First-principles data

| crystal | space group | system | theory | remark | result |
|---|---|---|---|---|---|
| a single Cr adatom on monolayer 1T-ZrS2 | - | - | transition-state theory on r2SCAN+rVV10 | this method missed its lab check on barriers; may depend on the cell and k-mesh | site-to-site jump frequency per path along the easiest direction at 25 °C 99 s⁻¹; site-to-site jump frequency per path along the easiest direction at 100 °C 14000 s⁻¹; site-to-site jump frequency per path along the easiest direction at 250 °C 4e+06 s⁻¹; site-to-site jump frequency per path along the easiest direction at 400 °C 9.1e+07 s⁻¹ |
| amorphous In-Ga-Zn oxide (In:Ga:Zn = 4:2:3) | - | O atom (bonded to 2 In and 2 Zn; 2.43 Å from the defect) at an O vacancy holding one H (charge -1; as H on metal; the missing O was bonded to 3 In and 1 Zn; nearest metals In at 2.0 Å, In at 2.0 Å, Zn at 2.3 Å, In at 2.7 Å and Zn at 3.2 Å) | r2SCAN | such values missed their lab check; a learned potential made the glass; it may ionize in a larger cell; metals trap two of the electrons, and in HSE06 such forms are almost never as stable as charge +1 | ¹⁷O quadrupole coupling C_Q (eQV_zz/h) 3.69 MHz; quadrupolar asymmetry parameter η_Q 0.63 |
| clean Ru(0001) surface | - | band of the Si-C stretch of CH3 bonded to Si (one mode per cell) at the reacting site before the step Cl* + SiMe3* → SiMe3Cl (earlier: SiMe3Cl dissociates at its bond to Cl), cell area 1.0 nm² | r2SCAN+rVV10 | such values missed their lab check in r2SCAN+rVV10 | harmonic wavenumber 666 cm⁻¹ |
| ferroelectric orthorhombic HfO2 | - | In_Hf center, charge +1, spin 1, about C1 symmetry, nucleus: Hf with 7 O at 2.03 to 2.18 Å, 3.16 Å from the atom with the most spin | PBEsol on HSE06 geometries | a lower, rearranged state exists; the electron may be partly the host's own; the isotropic part lacks core polarization | isotropic hyperfine coupling constant of ¹⁷⁷Hf -10.6 MHz; ¹⁷⁷Hf dipolar HFC A_dip (A∥ = A_iso + 2A_dip) 0.29 MHz |
| single H trapped at an O vacancy in amorphous Ga–Sn–O with an Ga:Sn cation ratio of 1:1 | - | mean value over the sites | r2SCAN | a learned potential made the glass; not checked against measurements; the RPA puts such levels lower in energy; some of its traps are shallow in r2SCAN, and may ionise in a larger cell; at some sites another trap is over 1 eV lower | charge-state transition level (+1/−1) under the CBM -0.74 eV; trap depth below E_C of the (+1/-1) level, after any downhill migration hop in each charge state -0.89 eV |
| inverse spinel SnZn2O4 | P4122 | La_Sn center | DD-RSH-CAM | less sure for a partly filled d or f shell; a charge may not be stable; the carriers may be the host's own; the host's gap may be too wide; this method missed its lab check | charge-state transition level (+1/0) referenced to the VBM 1.80 eV; charge-state transition level (+1/0) under the CBM 2.98 eV |
| OH-terminated bixbyite In2O3(111) with a bridging OH density of 3.4 nm⁻² | - | surface O atom (bonded to 3 In, and to Ga of the adsorbate; 0.4 Å below the adsorbate-free surface's top heavy atom) beside the adsorbed product of the step O-GaMe2* + H2O → O-GaMe(OH)* + CH4 (earlier: GaMe3 binds at O-H and loses Me as CH4), adsorbed at an areal density of 0.56/nm² | r2SCAN ΔSCF on r2SCAN+rVV10 geometries | its lab check passed, but had no case like this; the product may have lower forms | O 1s binding energy (referenced to the vacuum level of the adsorbate-free surface, calibrated to one measured line) 534.38 eV; ΔE_B(O 1s) relative to the substrate line 0.51 eV; initial-state contribution to the O 1s core-level shift relative to the substrate peak 0.21 eV; core-hole screening contribution to the O 1s BE shift relative to the substrate signal 0.30 eV |
| amorphous InGaZnO4 with 6.9 OH per nm² | - | band of the Zr-O stretch of O bonded to two Zn and Zr (mixed with the symmetric Zn-O stretch of O bonded to two Zn and Zr; one mode per cell) at the reacting site after the step O-ZrCl3* + H2O → O-ZrCl2(OH)* + HCl (earlier: ZrCl4 binds at O-H and loses Cl as HCl), 1.2 nm² cell | PBEsol | such values missed their lab check in r2SCAN+rVV10; one small patch, and a learned potential made the glass; other bonds also changed, which the equation doesn't show; the product may have lower forms | harmonic wavenumber 683 cm⁻¹ |
| θ-Al2O3 | C2/m | interstitial La, in the lowest form on its migration path | HSE06 | a rival form or path lies close; not checked against measurements | lowest of the three principal elastic dipole components, charge +3, Fermi level pinned to the VBM (positive = lattice dilation) 26.1 eV; P_2 (principal elastic dipole components ordered P_1 ≤ P_2 ≤ P_3, positive = expansive), q = +3, E_F = E_VBM 31.5 eV; largest principal elastic dipole component, q = +3, Fermi level referenced to and set at the VBM (positive sign for lattice dilation) 45.7 eV |
| rock salt AlN with Be on 8.33% of the cation sites and Zr on 8.33% of the cation sites | - | stress-free, one quasi-random Al40Be4Zr4N48 cell | HSE06 on r2SCAN+rVV10 geometries | not checked against measurements | VBO vs. wurtzite phase, anion-site alignment 0.59 eV; LUMO level relative to the wurtzite phase's LUMO, aligned at the anions -0.09 eV |
| clean (001) face of TiSi2 in the C54 structure | - | C atom (bonded to H and 2 C, and to Ti of the surface; one of 4 alike) of intact adsorbed HfCp(NMe2)3, adsorbed at an areal density of 0.64/nm² | PBEsol ΔSCF on r2SCAN+rVV10 geometries | its lab check passed, but had no case like this; the thin slab distorts; the surface is metastable, as it has a lower form; partly dissociated, with a bond stretched by over 18%; at best metastable, as a reacted form is lower | C 1s binding energy (referenced to the Fermi level, calibrated to one measured line) 284.62 eV |
| hexagonal MoSe2 (2H, P63/mmc) with 6.25% Te occupancy of the Se site (2.0×10²¹ Te atoms/cm³) | - | neutral dopants periodically arranged in the layered bulk, cell fixed to the undoped r2SCAN+rVV10 one, spin-orbit interaction omitted | HSE06 on r2SCAN+rVV10 geometries | not checked against measurements | electron–dopant coupling strength (RMS matrix element × cell volume, Δk = 1.10 Å⁻¹, 0.03 eV from the CB edge) 12 eV Å³ |
| w-AlN | - | B_Al-Ge_Al, charge -1, Cs symmetry, atom: the defect's B, with 3 N as neighbours | r2SCAN | - | Einstein frequency along the stiffest axis (all other atoms fixed) 1068 cm⁻¹; single-atom vibrational frequency along the axis of intermediate stiffness with all other atoms frozen 741 cm⁻¹; lowest vibrational wavenumber from the single-atom partial Hessian (all other atoms frozen) 565 cm⁻¹ |
| gas-phase silylation MoH2(EtCp)2 + SiH4 → MoH2(EtCp)(SiH3) + EtCpH | - | EtCpH: 1-ethylcyclopentadiene | PW6B95-D3(BJ)//ωB97X-D3(BJ) | not checked against measurements; the saddle lies below the separated products; part of the path wasn't followed, so the barrier may be higher | activation enthalpy at 298 K relative to the separated reactants on the triplet surface 233.4 kJ/mol |
| 4H-SiC | - | B_Si-Mg_Si, both defects at cubic (k) sites of the Si sublattice, net magnetic moment 1 μB at q = -2 and 0 μB at q = -3, not the lowest-energy form but a metastable one at q = -3 | r2SCAN | the pair isn't bound at some charges; such values missed their lab check | Franck–Condon relaxation energy in charge state -2 after a vertical transition from charge state -3 0.36 eV; Huang–Rhys factor in charge state -2, starting from the geometry of charge state -3 4.6; ħΩ (charge -2, -2/-3 configuration coordinate) 68 meV; Franck–Condon relaxation energy in charge state -3 after a vertical transition from charge state -2 0.40 eV; Huang–Rhys factor in charge state -3, starting from the geometry of charge state -2 4.9; ħΩ (charge -3, -2/-3 configuration coordinate) 75 meV |
| a single Ni adatom on Ir(111) under 3% of biaxial tension | - | - | RPBE | not checked against measurements | surface migration energy by the hopping mechanism, easiest direction 0.322 eV |
| amorphous In-Ga-Zn oxide (In:Ga:Zn = 3:2:1) | - | In atom (with a share of the trapped electrons; neighbours O at 2.06, 2.20, 2.25, 2.26 and 2.42 Å; nearest metal In at 2.93 Å; 3.33 Å from the defect) at an O vacancy holding one H (charge -1; as H on metal; the missing O was bonded to 2 In and 1 Ga; nearest metals Ga at 1.9 Å, In at 2.3 Å, In at 2.3 Å, In at 3.3 Å and In at 3.5 Å) | r2SCAN | a learned potential made the glass; it may ionize in a larger cell; metals trap two of the electrons, and in HSE06 such forms are almost never as stable as charge +1 | increase in s-electron count within the atomic sphere relative to the same atom without the defect 0.05 |
| Rh at the Σ13 (431)[-111] symmetric tilt grain boundary in bcc Mo | - | substituting for Mo 3.5 Å from the boundary plane, one solute atom per 1.01 nm² | r2SCAN | this method missed its lab check | energy change on moving the solute from a substitutional site in bulk Mo to the segregation site -0.19 eV |
| fluorine-passivated β-Ga2O3(010) with 11.6 fluorine atoms per nm² | - | ligand transfer F* + SiBr(CH3)3 → Br* + SiF(CH3)3, which hands Br to a top Ga atom (originally bonded to 3 F and 2 O), 1.37 nm² surface cell | ωB97M-V//r2SCAN+rVV10 | not checked against measurements; the ligand ends on another atom; the surface is metastable, as it has a lower form | reaction energy from the most strongly bound state found to the separated products 1.17 eV |
| C | Fd-3m | N_C center, total spin moment of 1 μB in the 0 charge state and 0 μB in the -1 charge state | DD-r2SCAN | - | mass-weighted lattice relaxation ΔQ between the 0 and -1 charge states 0.58 amu^½ Å; largest atom displacement on changing charge state, 0/-1 0.13 angstrom |
| nitrogen-doped polar orthorhombic HfO2 (space group Pca2_1), N on 3.12% of anion sites, compensating V_O on 1.56% of O sites | - | (111) thin film, ε_biaxial = -2%, Hf32O61N2 supercell, coherent switching via Pbcm with oxygen passing through the cation layers | r2SCAN | not checked against measurements | ferroelectric switching barrier 181.4 meV per formula unit; ΔE(reversed − initial), same dopant site occupancy 25.2 meV per formula unit; P_sp (half the switching charge along c) 67.4 μC/cm² |
| Hf0.5Zr0.5O2:Li (Pca2₁, 6.25% cation-site substitution, 4.69% of O sites vacant for charge balance) | - | stress-free, one Hf15Zr15Li2O61 SQS, monodomain, 1 = long axis, 3 = polarization direction with fluorite as the nonpolar reference | r2SCAN+rVV10 | not checked against measurements; the polar phase is strongly distorted | C11 249 GPa; C22 380 GPa; C33 387 GPa; C23 129 GPa; C13 80 GPa; C12 127 GPa |
| a Si vacancy with added 2 H near the interface of pseudomorphic Si0.5Ge0.5 on Si(001) | - | 3.4 Å into the Si from interface 1 | HSE06 | one site in one model; not checked against measurements | defect passivation energy with a reservoir of H2 molecules and a mid-gap Fermi level in Si0.5Ge0.5 (negative for an exothermic reaction) -1.41 eV |
| reactant complex of the gas-phase oxidative addition Cu(acac) + HCl → CuH(acac)Cl | - | singlet; acac: acetylacetonate | ωB97X-D3(BJ) | - | Cl-H bond length (bond that breaks during the reaction) 1.30 angstrom; Mayer bond order for the chlorine–hydrogen bond that undergoes cleavage in the reaction 0.91; r(Cu–Cl) for the bond made in the reaction 2.31 angstrom; copper-chlorine bond order from Mayer analysis for the bond that the reaction forms 0.43; r(Cu–H) for the bond made in the reaction 2.43 angstrom; copper-hydrogen bond order from Mayer analysis for the bond that the reaction forms 0.00 |